- BiMo2O7 (P21/m): r2SCAN+rVV10 crystallographic density D$_x$ 6.29 g/cm3, decomposition energy (negative if stable) -2 meV/atom, crystal binding energy relative to isolated atoms 5.43 eV/atom, total DOS at the Fermi energy 0.12 per eV per atom
- rhombohedral BeB$_{12}$N$_2$ (No. 166): r2SCAN+rVV10 crystallographic density D$_x$ 2.57 g/cm3, decomposition energy (negative if stable) -74 meV/atom, crystal binding energy relative to isolated atoms 6.44 eV/atom
- monoclinic ZnSbCl$_7$ (No. 15): r2SCAN+rVV10 crystallographic density D$_x$ 3.08 g/cm3, decomposition energy (negative if stable) 15 meV/atom, crystal binding energy relative to isolated atoms 2.58 eV/atom
- monoclinic tricobalt tetraselenide (No. 10): DFT-r2SCAN crystallographic density D$_x$ 6.93 g/cm3, crystal binding energy relative to isolated atoms 3.76 eV/atom, total DOS at the Fermi energy 0.135 per eV per atom [expt.: Co3Se4 (bornhardtite, Fd-3m): density = 6.17 g/cm³]
- orthorhombic Sc$_3$B (scandium boride) (No. 47): DFT-r2SCAN crystallographic density D$_x$ 3.12 g/cm3, decomposition energy (negative if stable) 87 meV/atom, crystal binding energy relative to isolated atoms 4.82 eV/atom, total DOS at the Fermi energy 0.83 per eV per atom
- Be2MnO3 (Pna21): r2SCAN+U crystallographic density D$_x$ 3.90 g/cm3, decomposition energy (negative if stable) 77 meV/atom
- triclinic Pd$_2$InF$_7$ (palladium indium fluoride) (No. 2): DFT-r2SCAN crystallographic density D$_x$ 5.46 g/cm3, decomposition energy (negative if stable) 44 meV/atom, crystal binding energy relative to isolated atoms 3.60 eV/atom
- monoclinic Mg$_3$Ta$_2$N$_4$ (magnesium tantalum nitride) (No. 12): DFT-r2SCAN crystallographic density D$_x$ 7.85 g/cm3, decomposition energy (negative if stable) 56 meV/atom, crystal binding energy relative to isolated atoms 5.62 eV/atom, total DOS at the Fermi energy 0.22 per eV per atom
- Ti2VAl (Fm-3m): DFT-r2SCAN crystallographic density D$_x$ 4.51 g/cm3, crystal binding energy relative to isolated atoms 4.67 eV/atom, total DOS at the Fermi energy 0.536 per eV per atom
- WFeSi2 (P21): DFT-r2SCAN crystallographic density D$_x$ 9.81 g/cm3, decomposition energy (negative if stable) 70 meV/atom, crystal binding energy relative to isolated atoms 5.71 eV/atom, total DOS at the Fermi energy 0.34 per eV per atom
- tetragonal Zn$_2$SnGeP$_4$ (No. 82): DFT-r2SCAN crystallographic density D$_x$ 4.36 g/cm3, decomposition energy (negative if stable) 7 meV/atom, crystal binding energy relative to isolated atoms 3.23 eV/atom
- tetragonal SrCaCo$_4$P$_4$ (strontium calcium cobalt phosphide) (No. 123): DFT-r2SCAN crystallographic density D$_x$ 5.27 g/cm3, decomposition energy (negative if stable) 5 meV/atom, crystal binding energy relative to isolated atoms 4.48 eV/atom, total DOS at the Fermi energy 0.46 per eV per atom
- triclinic Sc$_3$Se$_3$S (No. 2): r2SCAN+rVV10 crystallographic density D$_x$ 4.37 g/cm3, decomposition energy (negative if stable) 15 meV/atom, crystal binding energy relative to isolated atoms 5.44 eV/atom, total DOS at the Fermi energy 0.37 per eV per atom
- monoclinic SrRh$_2$Ge$_4$ (strontium rhodium germanide) (No. 6): DFT-r2SCAN crystallographic density D$_x$ 6.81 g/cm3, decomposition energy (negative if stable) 29 meV/atom, crystal binding energy relative to isolated atoms 4.61 eV/atom, total DOS at the Fermi energy 0.21 per eV per atom
- monoclinic Ag$_4$MoO$_4$ (silver molybdenum oxide) (No. 14), spin-restricted: DFT-r2SCAN crystallographic density D$_x$ 7.50 g/cm3, crystal binding energy relative to isolated atoms 4.16 eV/atom, total DOS at the Fermi energy 0.068 per eV per atom
- rhombohedral Ti$_3$AlP$_4$ (titanium aluminum phosphide) (No. 166): r2SCAN+rVV10 crystallographic density D$_x$ 3.88 g/cm3, decomposition energy (negative if stable) 168 meV/atom, crystal binding energy relative to isolated atoms 5.10 eV/atom, total DOS at the Fermi energy 0.39 per eV per atom
- monoclinic zinc orthotellurate (No. 15): DFT-r2SCAN crystallographic density D$_x$ 6.15 g/cm3, crystal binding energy relative to isolated atoms 3.84 eV/atom
- orthorhombic CuNiF$_7$ (copper nickel fluoride) (No. 74): DFT-r2SCAN crystallographic density D$_x$ 3.96 g/cm3, decomposition energy (negative if stable) 21 meV/atom, crystal binding energy relative to isolated atoms 3.22 eV/atom
- triclinic Ga$_3$P$_4$ (gallium phosphide) (No. 1): r2SCAN+rVV10 crystallographic density D$_x$ 3.94 g/cm3, decomposition energy (negative if stable) 46 meV/atom, crystal binding energy relative to isolated atoms 3.72 eV/atom
- Zn3VO5 (Pca21): r2SCAN+U crystallographic density D$_x$ 5.35 g/cm3, decomposition energy (negative if stable) 22 meV/atom
- monoclinic Bi$_2$FePdO$_6$ (bismuth iron palladium oxide) (No. 6): r2SCAN+U+rVV10 crystallographic density D$_x$ 8.53 g/cm3, decomposition energy (negative if stable) 34 meV/atom
- monoclinic LaNbF$_7$ (lanthanum niobium fluoride) (No. 15): r2SCAN+rVV10 crystallographic density D$_x$ 5.15 g/cm3, decomposition energy (negative if stable) 22 meV/atom, crystal binding energy relative to isolated atoms 5.73 eV/atom
- tetragonal Ag$_2$IrGa intermetallic (No. 129): DFT-r2SCAN crystallographic density D$_x$ 12.51 g/cm3, decomposition energy (negative if stable) 160 meV/atom, crystal binding energy relative to isolated atoms 3.99 eV/atom, total DOS at the Fermi energy 0.39 per eV per atom
- orthorhombic Zr$_2$Re$_2$OsZn intermetallic (No. 63): DFT-r2SCAN crystallographic density D$_x$ 13.30 g/cm3, decomposition energy (negative if stable) 54 meV/atom, crystal binding energy relative to isolated atoms 6.40 eV/atom, total DOS at the Fermi energy 0.41 per eV per atom
- tetragonal La$_5$Ni$_2$As (lanthanum nickel arsenide) (No. 140): DFT-r2SCAN crystallographic density D$_x$ 6.94 g/cm3, decomposition energy (negative if stable) 75 meV/atom, crystal binding energy relative to isolated atoms 4.52 eV/atom, total DOS at the Fermi energy 0.99 per eV per atom
- orthorhombic PrZn$_3$WN$_5$ (praseodymium zinc tungsten nitride) (No. 33): DFT-r2SCAN crystallographic density D$_x$ 7.18 g/cm3, decomposition energy (negative if stable) 65 meV/atom
- Mg2Cr5C3 (R-3m): DFT-r2SCAN crystallographic density D$_x$ 4.59 g/cm3, decomposition energy (negative if stable) 124 meV/atom, crystal binding energy relative to isolated atoms 4.25 eV/atom, total DOS at the Fermi energy 0.34 per eV per atom
- monoclinic Sn$_2$Sb$_2$O$_6$(C$_2$O$_4$) (No. 12): r2SCAN+U+rVV10 crystallographic density D$_x$ 4.62 g/cm3
- AuGaSiF6 (P-421m): DFT-r2SCAN crystallographic density D$_x$ 4.69 g/cm3, decomposition energy (negative if stable) 102 meV/atom, crystal binding energy relative to isolated atoms 4.45 eV/atom
- MnZr3N5 (C2/m): DFT-r2SCAN crystallographic density D$_x$ 5.71 g/cm3, decomposition energy (negative if stable) 94 meV/atom, crystal binding energy relative to isolated atoms 6.36 eV/atom, total DOS at the Fermi energy 0.25 per eV per atom
- rhombohedral AlSi$_6$ (aluminum silicide) (No. 166): DFT-r2SCAN crystallographic density D$_x$ 2.28 g/cm3, decomposition energy (negative if stable) 126 meV/atom, crystal binding energy relative to isolated atoms 4.39 eV/atom, total DOS at the Fermi energy 0.21 per eV per atom
- Ge3Sb4 (P21/m): r2SCAN+rVV10 crystallographic density D$_x$ 5.98 g/cm3, decomposition energy (negative if stable) 33 meV/atom, crystal binding energy relative to isolated atoms 3.30 eV/atom, total DOS at the Fermi energy 0.07 per eV per atom